Computed values

compound, symmetry, method, temperature coefficient of resistivity at 300 K [% per K], volume resistivity at 77 K [μΩ·cm], lowest 8 nm nanowire resistivity among the three axes at 300 K [μΩ·cm], 300 K current-weighted mean free path of conduction electrons [nm], Drude relaxation time at 300 K [fs], Wiedemann–Franz estimate of κ_e at T = 300 K [W/m-K]
Sc3Sb2Te, Immm, PBEsol+SOC, 0.37, 3.0, 33, 10, 17, 36
tetragonal RuLaGe, "P4/nmm, tetragonal", r²SCAN, 0.35, 13, 65, 2.4, 6.8, 11
hexagonal MoP, "P-6m2, hexagonal", r²SCAN, 0.41, 0.96, 17, 11, 14, 66
trigonal Sn2Sc4CN, "P-3m1, trigonal", r²SCAN, 0.38, 4.0, 25, 8.2, 11, 31